| formula | system | functional | remark | result |
|---|---|---|---|---|
| bare Mo(110) surface | reaction GaCl3 → GaCl2* + Cl* at a full inhibitor layer of aniline (bound by aniline → C6H6N* + ½ H2; 2.6 per nm²), 1.54 nm² cell | r2SCAN+rVV10 | not checked against measurements; the inhibitors move aside, over an unknown barrier | reaction energy (from the separated reactants to the adsorbed products) -1.05 eV |
| amorphous indium gallium oxide with an atomic In:Ga ratio of 3:1 | In atom (bonded to 6 O; 3.53 Å from the defect) at an O vacancy holding one H (charge -1; as H on metal; the missing O was bonded to 3 In and 1 Ga; nearest metals In at 2.0 Å, Ga at 2.1 Å, In at 2.5 Å, In at 3.3 Å and In at 3.6 Å) | DFT (r2SCAN) | not checked against measurements; a learned potential made the glass; it may ionize in a larger cell; metals trap two of the electrons, and in HSE06 such forms are almost never as stable as charge +1; includes a lasting rearrangement of the glass; without the cell's charged background, about 0.2 eV higher per unit of positive charge; with the core hole its sign may differ | initial-state In 1s binding-energy shift (relative to its element's mean in the defect-free film) -0.40 eV; initial-state In 1s binding-energy shift (relative to the same atom without the defect) 0.18 eV |
| cubic BN | B vacancy defect (VB), charge 0, spin 3/2, about Td symmetry, nucleus: N with 4 B at 1.56 to 1.58 Å, 2.45 Å from the atom with the most spin, mean of 12 alike | PBEsol on HSE06 geometries | - | isotropic ¹⁴N hyperfine coupling a 1.94 MHz; axial ¹⁴N hyperfine coupling b (A∥ = a + 2b) 0.91 MHz; quadrupole coupling eQVzz/h of ¹⁴N 0.23 MHz; net spin on the atom (in its Voronoi cell) 0.043 electrons |
| amorphous InGaZnO4 of low density (5.53 g/cm³) | Zn atom (neighbours O at 1.89, 1.94, 2.07, 2.19 and 2.37 Å; nearest metal Ga at 2.92 Å; 3.93 Å from the defect) at interstitial H (charge 0; as H on metal; nearest metals Zn at 1.7 Å, Zn at 1.8 Å, Ga at 3.1 Å, Zn at 3.4 Å and Ga at 3.6 Å) | DFT (r2SCAN) | a learned potential made the glass; the structure isn't a minimum in HSE06; the isotropic part lacks core polarization; this form is never the stable one in HSE06 | isotropic ⁶⁷Zn hyperfine coupling -14.3 MHz; principal ⁶⁷Zn hyperfine value (smallest in size) -11.4 MHz; principal ⁶⁷Zn hyperfine value (middle in size) -13.1 MHz; principal ⁶⁷Zn hyperfine value (largest in size) -18.5 MHz |
| decomposition of adsorbed BN to adsorbed atomic B and N on silicon-terminated PtSi(011) (b < a < c axis convention) | - | harmonic transition-state theory on optB88-vdW//rev-vdW-DF2 | the same calculation in rev-vdW-DF2 missed its lab check on barriers; the surface itself rearranges; the barrier may be far too high, as the path may not begin at the reactant's lowest pose | log10 of the forward rate constant in s⁻¹ (200 °C) -14.6; log10 of the forward rate constant in s⁻¹ (300 °C) -9.8; log10 of the forward rate constant in s⁻¹ (400 °C) -6.5 |
| gas-phase reaction Ru2Cl4(CO)6 → 2 RuCl2(CO)3 | - | rev-vdW-DF2//PBE0-D3(BJ) | not checked against measurements | dissociation enthalpy at 298 K 175.6 kJ/mol |
| carbon-bridged OSG (SiCOH) with bridging CH2:O = 1:3 (model Si32C16O48H32) | reaction Si-C + NH3 → Si-NH2 + H-C of one molecule with one Si-C bond, at one 1.88 Å bond picked for a low transition state, with the attacked Si bonded to 1 O and 3 C, and the leaving C to 2 H and 2 Si at angles of 103°, 112° and 120° to the bond | rev-vdW-DF2 on r2SCAN+rVV10 geometries | not checked against measurements; the glass is a bond-switching model | energy of the molecule beside the bond before it reacts (relative to the free gas and the empty glass) 0.78 eV |
| one Sn atom on free-standing monolayer 1T-HfS2 with two S vacancies, one in each face and as close as they can be | at the transition state for passing through | r2SCAN+rVV10 | - | distance from the sheet's mid-plane 0.00 Å; Bader charge of Sn -0.53 e; shortest Sn-Hf distance 2.65 Å; deformation energy of the sheet 1.93 eV |
| amorphous Si3N4 with areal densities of 4.3 × 10¹⁴ NH2/cm² and 4.3 × 10¹⁴ NH/cm² | C atom (in C6MoO6; bonded to O and Mo; 4.0 Å above the adsorbate-free surface's top heavy atom) of reacted Mo(CO)6 (turned into C6H2MoNO6 (with NH2 from the slab, on Si)), coverage 0.86 per nm² | r2SCAN ΔSCF on r2SCAN+rVV10 geometries | its lab check passed, but had no case like this; one small patch, and a learned potential made the glass; the surface is metastable, as it has a lower form; other products may be lower | core-level C 1s binding energy (from the vacuum level of the adsorbate-free surface, calibrated to one measured line) 290.40 eV |
| In-Ga-Zn oxide (amorphous, 1:4:1 metal atomic ratio) | Ga atom (bonded to 5 O; 3.98 Å from the defect) at interstitial H (charge +1; as a hydroxyl; nearest metals Ga at 2.5 Å, In at 2.7 Å, Ga at 2.8 Å, In at 3.1 Å and Ga at 3.2 Å) | DFT (r2SCAN) | not checked against measurements; a learned potential made the glass; without the cell's charged background, about 0.2 eV higher per unit of positive charge; with the core hole its sign may differ | initial-state Ga 1s binding-energy shift (relative to its element's mean in the defect-free film) -0.08 eV; initial-state Ga 1s binding-energy shift (relative to the same atom without the defect) 0.34 eV |
| atomic F adsorbed on Al-terminated RuAl(100) | - | r2SCAN+rVV10//rev-vdW-DF2 | the same calculation in rev-vdW-DF2 missed its lab check | adsorption energy (negative if bound) -5.72 eV; formation energy (against HF(g) and H2(g)) -2.05 eV |
| bare Ru(0001) surface | one impact of a neutral 25 eV Ar atom, incident along the normal, aimed at a point 0.1 Å from the highest Ru atom, on a line that passes 0.10 Å from Ru at the top and 1.48 Å from Ru 2.0 Å below the top, slab at 0 K, depths below the host's highest atom, negative above it | r2SCAN molecular dynamics | one trajectory, not a mean | depth of the projectile (at 1.2 fs) -4.12 Å; depth of the projectile (at 7.1 fs) -3.47 Å; depth of the projectile (at 13 fs) -2.82 Å; depth of the projectile (at 19 fs) -2.17 Å; depth of the projectile (at 25.5 fs) -1.54 Å; depth of the projectile (at 28.4 fs) -1.39 Å |